DFT results

| Compound | Space group | Case | measured | Theory | Remark | Result |
|---|---|---|---|---|---|---|
| Bi2Sn2Se5 | No. 164 | - | - | r2SCAN+rVV10 | - | G 24 GPa; elastic modulus (E) 59 GPa |
| Rb3OF | C2/c | - | - | DFT (r2SCAN) | - | D_calc 3.28 g/cc; decomposition energy (negative if stable) 54 meV atom⁻¹; cohesive energy (E_coh) 2.92 eV per atom |
| BaGa2Se4 | No. 66 | - | - | r2SCAN+rVV10 | - | shallow-donor binding energy in the hydrogenic effective-mass approximation 72.6 meV; orbit radius of a donor electron in the hydrogenic model 11.3 Å; ε_static (point-charge screening) 9.0 |
| Sc2TiO5 | No. 36 | - | - | DD-r2SCANH | - | bandgap difference (lowest direct − fundamental, DD-r2SCANH) 0.04 eV |
| ZnAl10O16(11-20) slab | No. 160 | - | - | DFT (r2SCAN) | - | surface energy 1.9 J/m2 |
| HfZr2Rh3 | No. 63 | - | - | r2SCAN+rVV10 | - | G 30 GPa; elastic modulus (E) 85 GPa |
| InSb3S6 | No. 36 | non-spin-polarized | - | HSE06+D3 | - | calculated smallest direct gap 2.02 eV; D_calc 4.58 g/cc |
| Ba3SnO5(011) slab | No. 38 | - | - | DFT (r2SCAN) | - | surface energy 0.9 J/m2 |
| Y2C2Te | No. 15 | - | - | r2SCAN+rVV10 | - | G 40 GPa; elastic modulus (E) 103 GPa |
| TaAu | P4/mmm | (101) surface | - | DFT (r2SCAN) | - | electron work function 4.8 eV |
| Pd9ZnSb2 | No. 123 | - | - | DFT (PBEsol) | - | G 59 GPa; elastic modulus (E) 160 GPa |
| BiAsO4(101) slab | No. 88 | - | - | r2SCAN+rVV10 | - | valence band maximum below the vacuum level 6.5 eV |
| rock salt CaS | No. 225 | - | - | an estimate of Ce³⁺'s light (r2SCAN+U ΔSCF and a learned potential's force constants) | - | estimated Ce³⁺ Stokes shift 0.24 eV; estimated FWHM of each of the two Ce³⁺ emission bands at 300 K 194 meV |
| SrInP | No. 129 | - | - | r2SCAN+rVV10 | - | cell volume per atom 29 Å3/atom |
| o-Ni4B3 | - | Ga interstitial | - | DFT (r2SCAN) | with one B atom pushed out of its site | ΔV on adding one Ga atom 17.9 Å³ |
| ScC | No. 62 | - | ScC (Fm-3m): density 3.59 g/cm³ | DFT (r2SCAN) | - | D_calc 3.81 g/cc; decomposition energy (negative if stable) 8 meV atom⁻¹; cohesive energy (E_coh) 6.40 eV per atom; density of states at the Fermi level 0.27 per eV per atom |
| Mg2Cd3TeS4 | I-4m2 | Sb on Te's site | - | r2SCAN+rVV10, against HSE06's band edges | - | energy of the defect's acceptor level (E_VBM = 0) 1.09 eV; trap depth of the deepest defect level, relative to the nearest band edge 0.68 eV |
| Ti2N2F | I4/mmm | - | - | DFT (r2SCAN) | - | D_calc 4.51 g/cc; decomposition energy (negative if stable) -27 meV atom⁻¹; cohesive energy (E_coh) 6.29 eV per atom; density of states at the Fermi level 0.39 per eV per atom |
| Mn5Al | Cmmm | neutral Mn vacancy | - | DFT (r2SCAN) | - | change in total supercell magnetisation on introducing a vacancy 5.21 μB |
| RhSbAs | No. 14 | - | density 8.55 g/cm³ (arsenopyrite, 298 K) | r2SCAN+rVV10 | - | D_calc 8.48 g/cc; decomposition energy (negative if stable) -25 meV atom⁻¹; cohesive energy (E_coh) 4.44 eV per atom |
| moganite-type AlPO4 | No. 13 | - | - | hybrid DFT (HSE06) | - | calculated smallest direct gap 7.76 eV |
| La7LuCu16O32 | C2 | - | - | hybrid DFT (HSE06) | - | D_calc 6.71 g/cc; decomposition energy (negative if stable) 14 meV atom⁻¹ |
| La2Mo2O9 | P1 | (001) surface | - | DFT (r2SCAN) | - | surface energy 0.5 J/m2 |
| GaMo4Se4S4 | No. 216 | - | - | DFT (r2SCAN) | - | D_calc 5.76 g/cc; decomposition energy (negative if stable) -22 meV atom⁻¹; cohesive energy (E_coh) 4.48 eV per atom |
| Cu2CdSiTe2S2 | Fmm2 | (111) surface | - | r2SCAN+rVV10 | - | surface energy 0.5 J/m2 |
| GeSi2As3 | No. 8 | - | - | r2SCAN+D4 | - | enthalpy of formation -0.1 eV per atom |
| LaAlTeO6 | No. 163 | - | - | DFT (r2SCAN) | - | enthalpy of formation -2.6 eV per atom |
| RbDyMgSe3 | Cmcm | - | - | r2SCAN+rVV10 | - | D_calc 4.83 g/cc; decomposition energy (negative if stable) 39 meV atom⁻¹ |
| Hf3Zr2N4 | C2/m | dilute Y solute | - | DFT (r2SCAN) | - | Y solution energy E_sol -0.02 eV; enthalpy of solution of Y at saturation 0.21 eV; Y impurity relaxation volume Ω_rel 5.4 Å³ |
| Co | No. 213 | - | Co (close-packed): saturation moment per atom 1.7 μB | DFT (r2SCAN) | - | total magnetic moment per atom 1.8 μB per atom |
| Pt5TlSi | P4/mmm | - | - | DFT (r2SCAN) | - | cell volume per atom 16 Å3/atom |
| Ti2Si(211) slab | No. 140 | - | - | DFT (r2SCAN) | - | surface energy 2.3 J/m2 |